amorphous In-Ga-Zn oxide (In:Ga:Zn = 1:4:1), O atom (bonded to 1 In, 1 Ga and 1 Zn at 1.82 to 2.11 Å), defect-free, quenched sample 4 / r2SCAN (remark: such values missed their lab check; a learned potential made the glass) / ¹⁷O quadrupole coupling C_Q (eQV_zz/h): 6.25 MHz / asymmetry parameter η of the electric field gradient tensor: 0.20
amorphous oxide of In and Ga in the atomic ratio 2:1, O atom (bonded to 2 In and 1 Ga; 2.82 Å from the defect) at an O vacancy (charge +2; the missing O was bonded to 4 In; nearest metals In at 2.1 Å, In at 2.2 Å, In at 2.4 Å, In at 2.7 Å and In at 3.2 Å) / r2SCAN (remark: such values missed their lab check; a learned potential made the glass; the sign means little, as η is near 1) / ¹⁷O quadrupole coupling C_Q (eQV_zz/h): -5.40 MHz / asymmetry parameter η of the electric field gradient tensor: 0.95
amorphous oxide of Ga and Zn in the atomic ratio 1:2, O atom (bonded to 1 Ga and 2 Zn at 1.82 to 1.95 Å), quenched structure 3, no defects / HSE06 on r2SCAN geometries (remark: such values missed their lab check; a learned potential made the glass) / ¹⁷O quadrupole coupling C_Q (eQV_zz/h): 5.58 MHz
amorphous In-Ga-Zn oxide (In:Ga:Zn = 2:1:3), O atom (bonded to 1 In, 1 Ga and 2 Zn; 2.54 Å from the defect) at interstitial H (charge -1; as H on metal; nearest metals Zn at 1.7 Å, Zn at 1.7 Å, Zn at 2.6 Å, Zn at 2.7 Å and Zn at 3.0 Å) / r2SCAN (remark: such values missed their lab check; a learned potential made the glass; usually not the lowest form at this charge; includes a lasting rearrangement of the glass) / ¹⁷O quadrupole coupling C_Q (eQV_zz/h): -2.73 MHz / asymmetry parameter η of the electric field gradient tensor: 0.33
amorphous oxide of Ga and Zn in the atomic ratio 5:1, O atom (bonded to 3 Ga at 1.83 to 1.94 Å), quenched structure 5, no defects / HSE06 on r2SCAN geometries (remark: such values missed their lab check; a learned potential made the glass) / ¹⁷O quadrupole coupling C_Q (eQV_zz/h): 5.13 MHz
amorphous indium gallium zinc oxide with an atomic ratio of In:Ga:Zn = 3:1:1, O atom (bonded to 2 In and 1 Zn at 1.93 to 2.08 Å), quenched structure 7, no defects / r2SCAN (remark: such values missed their lab check; a learned potential made the glass) / ¹⁷O quadrupole coupling C_Q (eQV_zz/h): 4.69 MHz / asymmetry parameter η of the electric field gradient tensor: 0.86
amorphous oxide of In and Ga in the atomic ratio 1:1, O atom (bonded to 1 In and 2 Ga at 1.85 to 2.11 Å), quenched structure 8, no defects / r2SCAN (remark: such values missed their lab check; a learned potential made the glass) / ¹⁷O quadrupole coupling C_Q (eQV_zz/h): 6.24 MHz / asymmetry parameter η of the electric field gradient tensor: 0.33
amorphous indium gallium zinc oxide with an atomic ratio of In:Ga:Zn = 2:3:1, O atom (bonded to 1 In, 1 Ga and 2 Zn at 1.85 to 2.19 Å), quenched structure 3, no defects / r2SCAN (remark: such values missed their lab check; a learned potential made the glass) / ¹⁷O quadrupole coupling C_Q (eQV_zz/h): -2.89 MHz / asymmetry parameter η of the electric field gradient tensor: 0.51
amorphous oxide of In and Ga in the atomic ratio 1:5, O atom (bonded to 1 In and 2 Ga at 1.86 to 2.06 Å), quenched structure 3, no defects / HSE06 on r2SCAN geometries (remark: such values missed their lab check; a learned potential made the glass) / ¹⁷O quadrupole coupling C_Q (eQV_zz/h): 4.92 MHz
amorphous In-Ga-Zn oxide (In:Ga:Zn = 3:1:2), O atom (bonded to 2 In, 1 Ga and 1 Zn; 2.76 Å from the defect) at an O vacancy with one H 2.8 Å away (charge -1; as H on metal; the missing O was bonded to 1 In, 1 Ga and 2 Zn; the metals nearest to the vacant site are Ga at 1.5 Å, In at 1.8 Å, Zn at 2.7 Å, Zn at 2.9 Å and Zn at 3.0 Å) / r2SCAN (remark: such values missed their lab check; a learned potential made the glass; it may ionize in a larger cell; metals trap two of the electrons, and in HSE06 such forms are almost never as stable as charge +1) / ¹⁷O quadrupole coupling C_Q (eQV_zz/h): 3.20 MHz / asymmetry parameter η of the electric field gradient tensor: 0.29
amorphous In-Ga-Zn oxide (In:Ga:Zn = 10:1:1), O atom (bonded to 3 In; 2.72 Å from the defect) at an O vacancy holding one H (charge -1; as H on metal; the missing O was bonded to 4 In; nearest metals In at 1.7 Å, In at 1.9 Å, In at 2.6 Å, In at 2.6 Å and In at 4.0 Å) / HSE06 on r2SCAN geometries (remark: such values missed their lab check; a learned potential made the glass; it may ionize in a larger cell; metals trap two of the electrons, and in HSE06 such forms are almost never as stable as charge +1) / ¹⁷O quadrupole coupling C_Q (eQV_zz/h): 4.61 MHz
amorphous oxide of Ga and Zn in the atomic ratio 1:5, O atom (bonded to 1 Ga and 3 Zn; 3.32 Å from the defect) at interstitial H (charge +1; as a hydroxyl; nearest metals Zn at 2.5 Å, Zn at 2.5 Å, Ga at 2.7 Å, Zn at 2.9 Å and Zn at 3.3 Å) / LAK on r2SCAN geometries (remark: such values missed their lab check; a learned potential made the glass; the sign means little, as η is near 1) / ¹⁷O quadrupole coupling C_Q (eQV_zz/h): -2.48 MHz